Calculated properties

Compound; Symmetry; Theory; Atomic volume [Å³/atom]
CrMoTa2; P4/mmm; r2SCAN; 16
Au2SbSe; Cm; r2SCAN; 24
GeIn2La; P4mm; r2SCAN; 26
TiVAt6; P-31m; r2SCAN+rVV10; 38
C8H10N4NiO6; P21/c; r2SCAN+rVV10; 9
Ca2CdIrO6; R-3; r2SCAN; 13
Ni2Sc5Sn; I4/mcm; r2SCAN; 20
C12H20Cl2PdS2; P-1; r2SCAN+rVV10; 9
lacunar spinel GaS8Ti4; -; r2SCAN; 19
STe2Y3; I4/mmm; r2SCAN+rVV10; 26
CaMgS2; Cmcm; r2SCAN; 22
Sc3Se2Te2; C2/m; r2SCAN+rVV10; 25
FePt12Y3; P4/mmm; r2SCAN; 17
Mg2Au4ZnGe; R-3m; r2SCAN; 17
MnO12TiV4; C2; r2SCAN+U; 14
Au2Ga2Zn; P-3m1; r2SCAN; 18